formula	space group	system	method	remark	result	measured
rhombohedral BaTa2As2O11	R-3m	point defect Ge_As, dopant: Ge, 12.5%	r²SCAN	doubtful: the cell's symmetry or starting geometry may have kept it from a lower structure	maximum spin magnetic moment on a single atom 0.477 Bohr magnetons	-
cubic BaSnF6(001) surface	Fm-3m	4.5 Å thin film	TASK	-	conduction band minimum below the vacuum level 0.93 eV	-
tetragonal Al(110) surface	I4/mmm	16.0 Å thin film	r²SCAN	doubtful: it includes the strain energy of another functional's geometry	surface formation energy 1.10 J/m2	Al (fcc, Fm-3m): mean surface energy 1.14 J/m²
cubic MgRuRhSi	F-43m	point defect Ga_Si, substitution level 1/8	rev-vdW-DF2	-	mean density of states in a window of roughly ±0.4 eV centred on EF 0.448 states/eV per atom	-
triclinic Gd2V2O7	P-1	-	r2SCAN0	not the ground state	calculated HOMO-LUMO gap 3.585 eV; maximum spin magnetic moment on a single atom 6.945 Bohr magnetons	-
hexagonal Hf2ZnC	P63/mmc	point defect B_C, substitution level 1/8	GGA-PBEsol	-	mean density of states in a window of roughly ±0.4 eV centred on EF 0.628 states/eV per atom	-
trigonal MgPbSnS3(11-20) surface	P3m1	7.9 Å thin film	HISS	-	ionization energy 5.29 eV	-
rhombohedral NiAgCu2	R3m	-	r²SCAN	doubtful	total magnetic moment per atom 0.08 μB/atom	-
tetragonal La4YGa5	P4/mmm	-	GGA-PBEsol	-	mean atomic volume 24.8 A^3/atom	-
orthorhombic Ag2Cu3NiSn2	Pmm2	point defect Cu_Sn[0] (site 1 of 2), 32 atoms/cell	r²SCAN	-	mean density of states in a window of roughly ±0.4 eV centred on EF 0.372 states/eV per atom	-
tetragonal Ni3CuAl2	P4/mmm	-	GGA-PBEsol	doubtful: the average over energy may be far from the value at the Fermi level itself, and can even change the other way	mean density of states in a window of roughly ±0.4 eV centred on EF 0.467 states/eV per atom	-
BiNbO4	P-1	Sc substituting for Nb (site 1 of 2), 1 in 4	optB88-vdW	doubtful: it includes the strain energy of another functional's geometry	energy of substitution 1.09 eV	-
Zr12AlIn5N6	P-62m	-	SCAN+rVV10	-	mean density of states in a window of roughly ±0.4 eV centred on EF 0.383 states/eV per atom	-
SrZrPt2	-	(110)-oriented film, roughly 10 angstroms thick, using the ordered phase's crystallographic axes	HSE	-	calculated band gap Eg 0.00 eV	-
tetragonal SrAuZnSi2(100) surface	I-4m2	8.5 Å thin film	rev-vdW-DF2	-	mean density of states in a window of roughly ±0.2 eV centred on EF 0.356 states/eV per atom	-
monoclinic GdTaO4	P2/c	point defect Cd_Gd, substitution level 1/4	GGA-PBEsol	-	net spin magnetization integrated over the cell 20 Bohr magnetons; maximum spin magnetic moment on a single atom 6.780 Bohr magnetons	-
cubic MgIrCuAl	F-43m	point defect Ru_Ir, substitution level 1/8	r2SCAN-L	doubtful: it includes the strain energy of another functional's geometry	energy of substitution 0.71 eV	-
orthorhombic Nb5Te	Cmmm	point defect v_Te[0], 24 atoms/cell	MN15-L	-	mean density of states in a window of roughly ±0.4 eV centred on EF 0.922 states/eV per atom	-
tetragonal AuCu2GaTe4	I-42m	point defect Zn_Ga, substitution level 1/4	HSE	-	mean density of states in a window of roughly ±0.4 eV centred on EF 0.480 states/eV per atom	-
triclinic Mg2Hg4S2TeSe3	P1	-	HSE	-	formation enthalpy -0.64 eV per atom	-
trigonal Nb2Si3C5	P3m1	point defect v_C[0] (site 2 of 5), 40 atoms/cell	DFT-LDA	-	mean density of states in a window of roughly ±0.4 eV centred on EF 0.371 states/eV per atom	-
Cu5AuAg2In6Sn2	Fmm2	-	SG4	-	calculated band gap Eg 0.00 eV	-
tetragonal LaScV2O8	I-4m2	-	r²SCAN	-	mean atomic volume 13.5 A^3/atom	-
Cu2ZrTeS2	C2/m	-	r²SCAN	-	mean atomic volume 21.1 A^3/atom	-